a free-standing (011) film of 8 cation layers cut from monoclinic (P21/c) ZrO2, with 1 × (3 O replaced by 2 N) on each face per 38 Å² cell
functional: r²SCAN+rVV10
remark: not checked against measurements
surface energy γ (mean of both faces, relative to the crystal and free NH3 and H2O at 0 K): 3.94 J m-2
E_form referenced to monoclinic P21/c bulk and free molecular NH3 and H2O at 0 K: 1166.7 meV per cation
reaction energy per 3 O replaced by 2 N in the bare film, consuming NH3 and releasing H2O (negative if favorable): 5.068 eV
absolute electrostatic potential energy difference between the vacuum regions on either side of the slab: 0.00 eV
ionization potential change ΔI compared with the bare slab (bulk valence band top to vacuum level, both faces averaged): -0.46 eV

a free-standing (010) film of 6 cation layers cut from polar orthorhombic (Pca21) HfO2, polar axis c, bare
functional: r²SCAN on r²SCAN+rVV10 geometries
remark: not checked against measurements
surface energy γ (mean of both faces): 2.08 J m-2
E − E(bulk monoclinic P21/c): 631.3 meV per cation
relative energy of the parent bulk polymorph, referenced to bulk monoclinic P21/c: 61.7 meV per cation
absolute electrostatic potential energy difference between the vacuum regions on either side of the slab: 0.00 eV

vacuum-separated Hf0.5Zr0.5O2 (010) slab containing 6 cation layers and constructed from the monoclinic structure (space group P21/c), layer-by-layer Hf/Zr alternation, 1 O per surface exchanged for F (2 F per O) in a 27 Å² cell
functional: HSE06 on r²SCAN+rVV10 geometries
remark: not checked against measurements
surface energy γ (mean of both faces, relative to the crystal and free HF and H2O at 0 K): 0.19 J m-2
E_form referenced to monoclinic P21/c bulk and free molecular HF and H2O at 0 K: 52.2 meV per cation
ΔE per O → 2 F exchange vs. the bare slab (HF in, H2O out, negative if favorable): -1.933 eV
absolute electrostatic potential energy difference between the vacuum regions on either side of the slab: 0.29 eV
ionization potential change ΔI compared with the bare slab (bulk valence band top to vacuum level, both faces averaged): 0.00 eV